t-Hf0.5Zr0.5O2 (112) slab in vacuum (P42/nmc, 8 cation layers), indices in the a, b, c = 3.6, 3.6, 5.2 Å setting, Hf/Zr alternating plane by plane, after adsorption of 3 H2O per side per 37 Å² cell | r²SCAN on r²SCAN+rVV10 geometries (remark: the same calculation in r2SCAN+rVV10 missed its lab check; it may have no barrier to the lower form; rough, as the bare film leaves this phase; only metastable) | integral adsorption energy per H2O, starting from the uncovered film (negative for exothermic uptake) -1.416 eV
free-standing (001) slab of polar orthorhombic (Pca21) HfO2 with 6 cation layers, bulk polarization along c, 1×2 supercell, F⁻ bound to the positive termination and F in place of O on the negative one, 3 of each per 52 Å² cell | HSE06 on r²SCAN+rVV10 geometries (remark: not checked against measurements; includes the effect of the field from its faces' net charge; it may have no barrier to the lower form; rough, as the bare film leaves this phase; only metastable) | energy change ΔE on adding charges to the faces of the bare film by uptake of HF and loss of H2O (per pair, negative when favoured) -1.944 eV
free-standing (001) slab of polar orthorhombic (Pca21) ZrO2 with 6 cation layers, P along [001], double-sided H2O adsorption (3 per face) with 1 H⁺ removed at P+ and re-adsorbed at P−, all per 27 Å² cell | one-shot HSE06 on r²SCAN+rVV10 orbitals and geometries (remark: not checked against measurements; rough, as the bare film leaves this phase) | E_ads(H2O) per cell vs. the bare slab (negative = favourable) -6.063 eV